Calculated properties

Formula, System, Theory, Remark, Net s spin on the atom (in its PAW sphere) [electrons], Net p spin on the atom (in its PAW sphere) [electrons], Net d spin on the atom (in its PAW sphere) [electrons]
low-density a-InGaZnO4 model with ρ = 5.53 g·cm⁻³, "In atom (neighbours O at 2.07, 2.09, 2.28, 2.37 and 2.37 Å; nearest metal Zn at 3.14 Å; 2.11 Å from the defect) with the most spin in its sphere at an O vacancy (charge +1; the missing O was bonded to 2 In and 1 Zn; nearest metals In at 2.1 Å, In at 2.1 Å, Zn at 2.7 Å, Zn at 3.6 Å and Zn at 3.7 Å)", HSE06 on r2SCAN geometries, a learned potential made the glass; it may ionize in a larger cell; this form is never the stable one in HSE06, 0.094, 0.046, 0.005